DFT results

With HSE06 + transition-state theory with r²SCAN prefactors, we obtain for vacant O site in low-density amorphous InGaZnO4 (mass density 5.53 g/cm³) (168-atom cell, configuration 7) (remark: a learned potential made the glass; not checked against measurements) an activation energy of the defect's diffusivity (charge +2, 100 to 400 °C) of 1.69 eV and a log10 of the diffusivity's Arrhenius prefactor in cm²/s (charge +2, 100 to 400 °C) of -0.7.